Formula, Space group, Case, Functional, Result
Tb2MgGe2, P4/mbm, (211) surface, r2SCAN, work function 3.56 eV
Mn3Ir, "P6_3/mmc, #194", -, r2SCAN, "gain of a non-collinear order over the lowest collinear one 49.1 meV per magnetic atom; gain of a non-collinear order with the crystal held 49.8 meV per magnetic atom; gain of a non-coplanar order over the lowest flat or collinear one 0.0 meV per magnetic atom; gain of the lowest order found, collinear or not, over the try's own 56.7 meV per magnetic atom; angle between the nearest spins that lie on no one line 120 °; net moment per magnetic atom with spins free to turn 0.00 μB"